crystal	space group	case	method	result	expt.
CrO(OH)	Pca21	-	r2SCAN+rVV10	volumetric mass density 4.55 g cm⁻³; energy relative to the most stable decomposition products -22 meV per atom; cohesive energy (E_coh) 4.92 eV per atom	CrO(OH) (bracewellite, Pnma): density 4.286 g/cm³ (calculated from X-ray cell)
Sc₂CoCuGa₂	P2₁/m	-	GGA-PBE	volumetric mass density 6.01 g cm⁻³; energy relative to the most stable decomposition products 3 meV per atom; cohesive energy (E_coh) 4.19 eV per atom; total DOS at the Fermi energy 0.65 per eV per atom	-
Ba₂MnPuO₆	Fm-3m	-	r2SCAN+U	bulk modulus B 115 GPa	-
La₂IrSi	Pmn2₁	-	GGA-PBE	volumetric mass density 8.18 g cm⁻³; energy relative to the most stable decomposition products 57 meV per atom; cohesive energy (E_coh) 5.82 eV per atom; total DOS at the Fermi energy 0.93 per eV per atom	-
BaLu₂NiO₅	Immm	-	r2SCAN+U	net magnetic moment μ 0.0 μ_B/atom	-
Al₃BO₆	P2₁	-	r²SCAN	G-modulus 146.2 GPa; Young's modulus of elasticity 362 GPa	-
Mn₂(SO₄)₃	P2₁2₁2₁	-	r2SCAN+U	bulk modulus B 40 GPa	-
LaNi4Rh	Cmmm	-	r²SCAN	volumetric mass density 8.99 g cm⁻³; energy relative to the most stable decomposition products 6 meV per atom; cohesive energy (E_coh) 4.96 eV per atom; total DOS at the Fermi energy 0.77 per eV per atom	-
AuI₂	C2/c	-	r²SCAN	mean atomic volume 42 A^3/atom	-
UMnB4	Cmmm	-	GGA-PBE	mean atomic volume 9 A^3/atom	-
ZnFeGaO4	Imma	-	r2SCAN+U	net magnetic moment μ 0.0 μ_B/atom	-
Ag2Zr2F11	Cmmm	-	r²SCAN	largest atomic magnetic moment 0.39 Bohr magnetons; saturation magnetization 0.00 T; ferromagnetic stabilization energy relative to the lowest competing magnetic order -9.2 meV per magnetic atom	-
CsCdAlSe₃	C222₁	-	r²SCAN	net magnetic moment μ 0.0 μ_B/atom	-
CrSbSe3	Pnma	-	r²SCAN	calculated lowest direct bandgap 1.14 eV	-
BeMnF4	I41/amd	element: Mn	PBEsol+U+V (U and V by linear response)	maximum local magnetic moment (PBEsol+U+V) 4.30 Bohr magnetons	-
CaS₂O₆	R-3m	-	HSE	calculated VBM–CBM gap 7.3 eV	-